HSE06 + Boltzmann transport with a constant mean free path run on alpha′-Ag3In (Pm-3m), r2SCAN structure (remark: not checked against measurements) finished: transverse orbital magnetoresistance Δρ/ρ at Bλ = 100 T nm (averaged over three axes) = 1.6 %, transverse orbital magnetoresistance Δρ/ρ at Bλ = 1000 T nm (averaged over three axes) = 38 %, longitudinal orbital magnetoresistance Δρ/ρ at Bℓ = 100 T nm, averaged over three axes = 1.2 %, longitudinal orbital magnetoresistance Δρ/ρ at Bℓ = 1000 T nm, averaged over three axes = 26 %
rev-vdW-DF2 run on cyclic adsorbate cyclo[C(CHCH2)CHCHCHCH] on an Ir(211) slab (remark: this method missed its lab check) finished: ΔE_form (ref. CH4(g) and H2(g)) = 4.50 eV
HSE06//r²SCAN+rVV10 run on surface of amorphous InGaZnO4, initially clean, on which O atoms at an areal density of 6.0 nm⁻² have each been replaced with 2 F, 1.16 nm^2 surface supercell (remark: one patch of a glass that a learned potential made) finished: valence band edge of the top half of the slab, referenced to the vacuum level = -8.62 eV, CBM of the slab's upper half vs. vacuum = -5.22 eV
B2GP-PLYP-D3(BJ)//ωB97X-D3(BJ) run on gaseous GeH3(iBu), name: isobutylgermane (remark: not checked against measurements) finished: vertical ionisation energy (VIE) = 10.26 eV, first adiabatic ionization energy = 9.24 eV